MgNiSi (space group P4/nmm) by OFR2 → DOS within ~0.2 eV of EF 0.517 states/eV per atom
Sc-Zn-Ga-Al compound ScZnGaAl (space group No. 47) by HSE06 (remark: doubtful: it includes the strain energy of another functional's geometry) → formation energy from the elements -0.5 eV/atom
Ca₂ZnTe₂S (space group No. 71) by r2SCAN → softest optical mode frequency at q = 0 (negative if unstable) -123.2 1/cm, mean electronic dielectric constant ε∞ 6.890, n∞ (orientational average) 2.625
lanthanum platinum iodide LaPtI (space group No. 164), +2.25% biaxial strain in the (0001) plane by rev-vdW-DF2 (remark: without LO-TO splitting) → highest Γ-point phonon frequency 163 1/cm